tetragonal ZrRh₂Cu (space group P4/mmm, tetragonal) | HSE06 | heat of formation: -0.8 eV atom⁻¹
BaGe2I6 (space group R-3m) | rVV10 | heat of formation: -1.1 eV atom⁻¹
SrLaAgIn (space group F-43m) | PET-OMAD-S (machine-learned potential) | heat of formation: -0.4 eV atom⁻¹
Li2HfI6 (space group P-31m) | r²SCAN+rVV10 | heat of formation: -1.5 eV atom⁻¹
tetragonal LaTiCu₂Ga (space group I4̄m2, tetragonal) | PBEsol | heat of formation: -0.3 eV atom⁻¹
KAlSi (space group P-6m2) | GAM | heat of formation: 0.4 eV atom⁻¹
trigonal MgZn₂O₃ (space group P3m1, trigonal) | vdW-DF | heat of formation: -2.1 eV atom⁻¹
tetragonal GeNi₃Si₂ (space group P4mm, tetragonal) | mBEEF | heat of formation: -0.2 eV atom⁻¹